When ScHfGa4 [F-43m] is calculated with GGA-PBEsol, the formation energy from the elements is -0.5 eV per atom.

When MoRh2 [I4/mmm] is calculated with r2SCAN+rVV10 (remark: doubtful: it includes the strain energy of another functional's geometry), the formation energy from the elements is -0.2 eV per atom.

We ran SCAN on Ta4RuAu [P4/mmm] (remark: doubtful: it includes the strain energy of another functional's geometry) and found that its formation energy from the elements is -0.1 eV per atom.

We ran MS-PBEl on CrRh6Ru [P4/mmm] (remark: doubtful) and found that its formation energy from the elements is -0.1 eV per atom.

We ran GGA-PBEsol on ScCo [Cmcm] and found that its formation energy from the elements is -0.3 eV per atom.

When Ni2GeO4 [Fd-3m] is calculated with GGA-PBEsol, the formation energy from the elements is -1.1 eV per atom.

When ZrRhP [Pnma] is calculated with r2SCAN+SOC (remark: doubtful: it includes the strain energy of another functional's geometry), the formation energy from the elements is -1.4 eV per atom.

When MgY2Ag [Fm-3m] is calculated with GGA-PBEsol, the formation energy from the elements is -0.2 eV per atom.

When Sr4P2ClI [R-3m] is calculated with PET-MAD-S 1.6 (machine-learned potential), the formation energy from the elements is -1.9 eV per atom.

We ran GGA-PBEsol on In3Al3Sb4As2 [P3m1] and found that its formation energy from the elements is -0.1 eV per atom.

When Pb2CuWO6 [C2/m] is calculated with WC (remark: doubtful: it includes the strain energy of another functional's geometry), the formation energy from the elements is -1.5 eV per atom.

We ran HSE on LuNi2Ge2 [I4/mmm] and found that its formation energy from the elements is -0.7 eV per atom.

When Pb5SiO8 [P-1] is calculated with rev-vdW-DF2, the formation energy from the elements is -1.5 eV per atom.

We ran GGA-PBEsol on BaRhSO6 [P312] and found that its formation energy from the elements is -1.5 eV per atom.

When SnTe2 [P-6m2] is calculated with r2SCAN-L (remark: doubtful: it includes the strain energy of another functional's geometry), the formation energy from the elements is 0.0 eV per atom.

When AlVO4 [Cmcm] is calculated with HSE, the formation energy from the elements is -2.7 eV per atom.

We ran GGA-PBEsol on PdNiInBi [P4mm] and found that its formation energy from the elements is -0.1 eV per atom.

We ran SOGGA on MoZrSeTe3 [P3m1] (remark: doubtful: it includes the strain energy of another functional's geometry) and found that its formation energy from the elements is -0.6 eV per atom.

When TaNi5 [P4/mmm] is calculated with GGA-PBEsol, the formation energy from the elements is -0.1 eV per atom.

We ran PET-MAD-S 1.6 (machine-learned potential) on TaSi3C2Ge2 [P-4m2] and found that its formation energy from the elements is 0.1 eV per atom.

When Cr2AlC [R3m] is calculated with HSE, the formation energy from the elements is 0.3 eV per atom.

When CsCdCO3F [P-6m2] is calculated with r²SCAN, the formation energy from the elements is -1.9 eV per atom.

When Ru5InAl4 [P4/mmm] is calculated with GGA-PBEsol, the formation energy from the elements is -0.5 eV per atom.

We ran MACE-MPA-0 (machine-learned potential) on ZrNiSi2 [Cmcm] and found that its formation energy from the elements is -0.8 eV per atom.